[r²SCAN+rVV10] ZnGa2HfS6 in C2/c, no. 15: net spin moment = 0.00 μB per atom
[DFT (r2SCAN)] Fe9Co3Pt4 in Pm-3m, no. 221: net spin moment = 2.23 μB per atom
[r²SCAN+U] YFeSc2O6 in Ibca: net spin moment = 0.00 μB per atom
[r²SCAN+rVV10] hexagonal antiperovskite Ba3BiN: net spin moment = 0.00 μB per atom
[DFT (r2SCAN)] La2Co3 in Cmce, no. 64: net spin moment = 0.00 μB per atom
[r²SCAN+rVV10] CrNbRuSe6 in P-1, no. 2 (remark: the magnetic order is undecided): net spin moment = 0.25 μB per atom
[DFT (r2SCAN)] Fe2OsAl in F-43m: net spin moment = 1.49 μB per atom
[DFT (r2SCAN)] CuF in Cmcm, no. 63: net spin moment = 0.00 μB per atom
[DFT (r2SCAN)] Ba2CuInS4 in C222, no. 21: net spin moment = 0.00 μB per atom
[DFT (r2SCAN)] YMnB2 in Pnma: net spin moment = 0.00 μB per atom
[DFT (r2SCAN)] LiSm2YTe5 in P2/c, no. 13 (remark: 4f moments left out): net spin moment = 0.00 μB per atom
[r²SCAN+rVV10] V3NiSb5 in P-1, no. 2: net spin moment = 0.00 μB per atom
[DFT (r2SCAN)] NiTi2NbN5 in Cm, no. 8: net spin moment = 0.00 μB per atom
[r²SCAN+U+rVV10] MnRuO3(SO4) in P-3, no. 147 (remark: the magnetic order is undecided): net spin moment = 0.10 μB per atom
[DFT (r2SCAN)] TiTaN3 in P63/mmc, no. 194: net spin moment = 0.00 μB per atom
[DFT (r2SCAN)] Y5B in P21/c, no. 14 (remark: the magnetic order is undecided): net spin moment = 0.35 μB per atom
[r²SCAN+U] FeScTaO5 in Pbca: net spin moment = 0.00 μB per atom
[DFT (r2SCAN)] Mg4BeSi5F30 in P-1, no. 2: net spin moment = 0.00 μB per atom
[DFT-PBEsol] YMn2AlC in Cmcm, no. 63: net spin moment = 0.00 μB per atom
[r²SCAN+rVV10] Cs8Pb3Sn2S4 in P1: net spin moment = 0.00 μB per atom
[DFT (r2SCAN)] Ti6Cr6SnGe5 in P21/m: net spin moment = 0.00 μB per atom
[DFT (r2SCAN)] Ca2CuIn in P63/m, no. 176: net spin moment = 0.00 μB per atom
[DFT (r2SCAN)] Ba2Sr3(BO3)3Cl in Pnma, no. 62: net spin moment = 0.00 μB per atom
[DFT (r2SCAN)] Sc3NbN4 in R-3m: net spin moment = 0.00 μB per atom